Crystal & Space group & System & Theory & Remark & Result \\
\hline
beta-silicon nitride & - & (P$_\text{Si}$ + P$_\text{Si}$) complex, charge +1, spin 1/2, about C1 symmetry, nucleus: Si with 4 N at 1.72 to 1.75 Å, 5.99 Å from the atom with the most spin & HSE06 & this charge is never the stable one & net spin on the atom (in its Voronoi cell) 0.008 electrons; net s spin on the atom (in its PAW sphere) 0.002 electrons; net p spin on the atom (in its PAW sphere) 0.004 electrons; net d spin on the atom (in its PAW sphere) 0.001 electrons \\
alpha-quartz SiO2 & P3221 & N on O's site next to interstitial F, charge -1, spin 1/2, about C1 symmetry, nucleus: Si with 3 O at 1.62 to 1.63 Å and 1 N at 1.69 Å, 1.69 Å from the atom with the most spin & r2SCAN on HSE06 geometries & - & net spin on the atom (in its Voronoi cell) 0.021 electrons \\
c-silicon & - & (Au$_\text{Si}$ + F$_\text{i}$) complex, charge +1, spin 1/2, about Cs symmetry, nucleus: Si with 4 Si at 2.34 to 2.36 Å, 5.79 Å from the atom with the most spin & PBEsol on HSE06 geometries & - & net spin on the atom (in its Voronoi cell) 0.018 electrons \\
4H-silicon carbide & #186 & (As$_\text{Si}$ + V$_\text{Si}$) complex, 4H polytype, charge -1, spin 1, on the quasi-cubic site of Si and the quasi-cubic site of Si, about C1 symmetry, nucleus: Si with 4 C at 1.83 to 1.90 Å, 1.83 Å from the atom with the most spin, the lower in isotropic coupling's size of 2 such & PBEsol on HSE06 geometries & - & net spin on the atom (in its Voronoi cell) 0.009 electrons \\
monoclinic hafnia & #14 & (In$_\text{Hf}$ + V$_\text{O}$) complex, charge +2, spin 1/2, on the O site with 3 Hf at a mean 2.08 Å, about C1 symmetry, nucleus: In with 6 O at 2.09 to 2.22 Å, part of the defect, 2.2 Å from the atom with the most spin & HSE06 & - & net spin on the atom (in its Voronoi cell) -0.004 electrons; net s spin on the atom (in its PAW sphere) -0.005 electrons; net p spin on the atom (in its PAW sphere) -0.005 electrons; net d spin on the atom (in its PAW sphere) 0.003 electrons \\
sinoite (disilicon dinitride oxide) & - & (B$_\text{Si}$ + V$_\text{N}$) complex, charge -1, spin 1/2, about C1 symmetry, nucleus: Si with 1 O at 1.64 Å and 3 N at 1.71 to 1.75 Å, 4.84 Å from the atom with the most spin & PBEsol on HSE06 geometries & this charge is never the stable one & net spin on the atom (in its Voronoi cell) 0.013 electrons \\
hafnon (hafnium silicate) & - & point defect Si$_\text{Hf}$, charge +2, spin 1, about C1 symmetry, nucleus: Si with 5 O at 1.70 to 1.91 Å and 1 Si at 2.52 Å, part of the defect, 2.68 Å from the atom with the most spin & PBEsol on HSE06 geometries & a lower, rearranged state exists & net spin on the atom (in its Voronoi cell) -0.004 electrons \\
monoclinic HZO & #7 & (O$_\text{i}$ + O$_\text{i}$) complex, polar orthorhombic phase, Hf and Zr in alternate (001) planes, charge -1, spin 1/2, about C1 symmetry, nucleus: Hf with 8 O at 2.03 to 2.31 Å, 4.31 Å from the atom with the most spin & PBEsol on HSE06 geometries & this charge is never the stable one & net spin on the atom (in its Voronoi cell) 0.019 electrons \\
zinc-blende SiGe & - & point defect H$_\text{i}$, an ordered alloy, charge 0, spin 1/2, about C3v symmetry, nucleus: Ge with 4 Si at 2.38 to 2.41 Å and 1 H at 2.69 Å, 3.86 Å from the atom with the most spin, mean of 3 alike & HSE06 & this charge is never the stable one; probably depends on the cell's size; sensitive to the k-mesh & net spin on the atom (in its Voronoi cell) 0.025 electrons; net s spin on the atom (in its PAW sphere) 0.002 electrons; net p spin on the atom (in its PAW sphere) 0.015 electrons; net d spin on the atom (in its PAW sphere) 0.001 electrons \\